Calculated properties

amorphous InGaZnO₄ (a-InGaZnO₄), O atom (bonded to 1 In, 1 Ga and 1 Zn; 2.78 Å from the defect) at an O vacancy holding one H (charge -1; as H on metal; the missing O was bonded to 3 In and 1 Ga; nearest metals Ga at 1.5 Å, Zn at 1.9 Å, Ga at 2.2 Å, Zn at 3.2 Å and Ga at 3.3 Å) by r²SCAN (remark: not checked against measurements; a learned potential made the glass; metals trap two of the electrons, and in HSE06 such forms are almost never as stable as charge +1; without the cell's charged background, about 0.2 eV higher per unit of positive charge; with the core hole its sign may differ) -> initial-state O 1s core-level binding energy shift relative to the O average in the defect-free film -0.45 eV, initial-state O 1s core-level binding energy shift relative to the same atom in the defect-free structure -0.12 eV